At the PET-OMAD-S (machine-learned potential) level, CaPt2GeSi (P4/nmm) shows a softest optical mode frequency at q = 0 (negative if unstable) of 51.14 cm⁻¹.
According to PET-OMat-S (machine-learned potential), Ca2VO4 (Pbam) has a softest optical mode frequency at q = 0 (negative if unstable) of 82.10 cm⁻¹.
At the rVV10 level, Hf2SnSe5Te (Cm) shows a softest optical mode frequency at q = 0 (negative if unstable) of 38.68 cm⁻¹.
According to PET-OMAD-S (machine-learned potential), AlGa$_2$Zr$_6$ (#189) has a softest optical mode frequency at q = 0 (negative if unstable) of 71.76 cm⁻¹.
According to EAM (force field), Al$_5$TaTi$_4$ (#123) (remark: doubtful: it relaxed to a cell whose proportions differ from the given one's by over 8%) has a softest optical mode frequency at q = 0 (negative if unstable) of 31.48 cm⁻¹.
According to PET-MAD-S 1.6 (machine-learned potential), YMg$_2$As$_2$ (#164) has a softest optical mode frequency at q = 0 (negative if unstable) of 123.0 cm⁻¹.
According to PBEsol, In2Ga3P4As (Imm2) has a softest optical mode frequency at q = 0 (negative if unstable) of 55.05 cm⁻¹.
At the PBEsol level, NiIrY$_2$ (#11) shows a softest optical mode frequency at q = 0 (negative if unstable) of 67.24 cm⁻¹.
According to PBEsol, ZnNaKSe$_2$ (#15) has a softest optical mode frequency at q = 0 (negative if unstable) of 42.94 cm⁻¹.
According to PBEsol, Al$_2$Co$_3$Ti (#65) has a softest optical mode frequency at q = 0 (negative if unstable) of 153.3 cm⁻¹.
According to PBEsol, In3Ga2P2Sb3 (R3m) has a softest optical mode frequency at q = 0 (negative if unstable) of 26.74 cm⁻¹.
According to SevenNet-l3i5 (machine-learned potential), MoRh4 (I4/m) has a softest optical mode frequency at q = 0 (negative if unstable) of 108.6 cm⁻¹.
According to PET-MAD-S 1.6 (machine-learned potential), RuMo$_2$TiN$_4$ (#164) has a softest optical mode frequency at q = 0 (negative if unstable) of 116.8 cm⁻¹.
According to PET-OMat-S (machine-learned potential), In$_3$Ca$_4$ (#148) has a softest optical mode frequency at q = 0 (negative if unstable) of 38.10 cm⁻¹.
At the PBEsol level, Ti4Ru5Ge (P4/mmm) shows a softest optical mode frequency at q = 0 (negative if unstable) of 65.40 cm⁻¹.
According to PBEsol, Ga$_4$Rh$_5$Mo (#123) has a softest optical mode frequency at q = 0 (negative if unstable) of 58.30 cm⁻¹.
At the PET-OMat-S (machine-learned potential) level, PdFeSb$_4$ (#14) shows a softest optical mode frequency at q = 0 (negative if unstable) of 45.88 cm⁻¹.
According to PBEsol, In$_3$Ca$_2$ (#43) has a softest optical mode frequency at q = 0 (negative if unstable) of 46.15 cm⁻¹.
At the PBEsol level, RhNaRb$_2$Cl$_6$ (#164) shows a softest optical mode frequency at q = 0 (negative if unstable) of 43.77 cm⁻¹, an average high-frequency dielectric constant of 2.973 and a direction-averaged n(0) of 1.724.
At the PET-MAD-S 1.6 (machine-learned potential) level, Ti2Mo5 (R-3m) shows a softest optical mode frequency at q = 0 (negative if unstable) of 152.0 cm⁻¹.
According to PBEsol, RhIn4 (P4/mmm) has a softest optical mode frequency at q = 0 (negative if unstable) of 48.97 cm⁻¹.
At the MACE-MPA-0 (machine-learned potential) level, AgCoY$_4$ (#15) shows a softest optical mode frequency at q = 0 (negative if unstable) of 37.62 cm⁻¹.
At the MACE-MPA-0 (machine-learned potential) level, Ni$_2$Co (#71) shows a softest optical mode frequency at q = 0 (negative if unstable) of 169.8 cm⁻¹.
According to PBEsol, RuNbGe (#187) has a softest optical mode frequency at q = 0 (negative if unstable) of 116.3 cm⁻¹.
At the PBEsol level, Ni$_3$Pt$_2$Co$_2$ (#139) shows a softest optical mode frequency at q = 0 (negative if unstable) of 72.89 cm⁻¹.
At the PBEsol level, CoCaLiH$_6$ (#216) shows a softest optical mode frequency at q = 0 (negative if unstable) of 203.8 cm⁻¹, an average high-frequency dielectric constant of 4.607, a direction-averaged n(0) of 2.146 and a linear birefringence (e-ray index minus o-ray index) of 0.000.
According to PBEsol, Mo$_2$W$_2$Nb$_3$ (#166) has a softest optical mode frequency at q = 0 (negative if unstable) of 138.3 cm⁻¹.
According to PBEsol, Zn$_2$Ir$_2$B (#127) has a softest optical mode frequency at q = 0 (negative if unstable) of 48.74 cm⁻¹.
According to PBEsol, rhombohedral F₆RaSn (R-3) has a softest optical mode frequency at q = 0 (negative if unstable) of 70.31 cm⁻¹.
According to PBEsol, InZn$_3$Ag$_3$ (#176) has a softest optical mode frequency at q = 0 (negative if unstable) of 63.17 cm⁻¹.
According to PET-OMAD-S (machine-learned potential), PdLa$_2$Ge$_2$ (#12) has a softest optical mode frequency at q = 0 (negative if unstable) of 49.26 cm⁻¹.
According to EAM (force field), Cu$_4$Au (#139) (remark: doubtful: it relaxed to a cell whose proportions differ from the given one's by over 8%) has a softest optical mode frequency at q = 0 (negative if unstable) of 84.79 cm⁻¹.